DFT results

Calculations on orthorhombic CuCd3AlTe5 in #20 with r2SCAN+rVV10 yield a hydrogenic donor binding energy of 13.9 meV, an orbit radius of a donor electron in the hydrogenic model of 49.1 angstrom and a total (electronic + ionic) dielectric constant ε0 for screening of a point charge of 10.5.
With r2SCAN meta-GGA, we obtain for monoclinic ScTi2N3 in #12 a modulus of rigidity of 192 GPa and an elastic modulus of 464 GPa.
Calculations on a (10-10)-oriented hexagonal SrMo3Te3 surface in #176 with r2SCAN+rVV10 yield a surface formation energy of 0.47 J/m².
Calculations on monoclinic Ga4TiO8 in #12 with an optimally tuned hybrid (PBE-based, with a spin-orbit correction) yield a theoretical difference between the minimum direct gap and the fundamental gap with the optimally tuned hybrid functional of 0.02 eV.
Calculations on triclinic Fe3Al2Si3 in #2 with GGA-PBEsol yield a net spin moment of 0.00 Bohr magnetons per atom.
Calculations on tetragonal CrBe8Ge3Si4P16 in #82 with r2SCAN meta-GGA yield a ΔHf of -0.36 eV per atom.
Calculations on orthorhombic ScCoGe in #62 (spin-restricted) with r2SCAN meta-GGA yield a theoretical Eg of 0.00 eV.
With r2SCAN meta-GGA, we obtain for Mn2Ti3O8 in C2/m a maximum local magnetic moment of 4.14 Bohr magnetons, a magnetic polarization J of 0.00 T and an energetic preference for ferromagnetism over the lowest-lying alternative ordering of -6 meV per magnetic atom.
Calculations on a (001)-oriented tetragonal AgIn2AsS2 surface in #119 with r2SCAN+rVV10 yield a VBM depth below vacuum of 5.53 eV.
With r2SCAN meta-GGA, we obtain for orthorhombic Sc3RuC4 in #71 a net spin moment of 0.00 Bohr magnetons per atom.
Calculations on rhombohedral BaSiF6 in #166 with r2SCAN+U yield a modulus of rigidity of 29 GPa and an elastic modulus of 75 GPa.
With r2SCAN meta-GGA, we obtain for rhombohedral Sr2Ni2Cu15 in #166 a bulk elastic modulus of 107 GPa.
With r2SCAN meta-GGA, we obtain for tetragonal UFeIr2 in #123 a modulus of rigidity of 82 GPa and an elastic modulus of 218 GPa.
Calculations on Y3Co8Sn4 in P63mc with r2SCAN meta-GGA yield a ρ_calc of 7.86 g cm⁻³, a formation energy with respect to competing phases of 83 meV atom⁻¹, a cohesive energy of 4.49 eV per atom and a density of states at the Fermi level of 0.56 per eV per atom.
With r2SCAN meta-GGA, we obtain for wurtzite GaN in P63mc a modulus of rigidity of 114 GPa and an elastic modulus of 287 GPa. Experimentally, it has a shear modulus of 118 GPa and a Young's modulus of 320 GPa.
With RPBE, we obtain for BaAg in Pnma (remark: relaxed again to a volume 9% larger than its try's) a RPBE Ead(CO) of -0.71 eV.